Calculations on an O atom (bonded to 1 In, 1 Ga and 2 Zn; 3.22 Å from the defect) at interstitial H (charge -1; as H on metal; nearest metals Zn at 1.7 Å, Zn at 1.7 Å, Zn at 2.4 Å, Zn at 2.5 Å and Zn at 3.0 Å) in amorphous InGaZnO4 generated with a cooling rate of 270 K/ps with HSE06 on r2SCAN geometries (remark: such values missed their lab check; a learned potential made the glass; usually not the lowest form at this charge; the sign means little, as η is near 1) yield a quadrupole coupling C_Q of ¹⁷O of 3.37 MHz.